DFT results

FeBiSc₂O₆ (Cm) | PBEsol | minimum first-shell coordination distance d_min of Sc 1.946 Å | d_max from Sc to its first coordination shell 2.095 Å
AlSc₇N₈ (C2/m) | PBEsol | minimum first-shell coordination distance d_min of Sc 2.198 Å | d_max from Sc to its first coordination shell 2.284 Å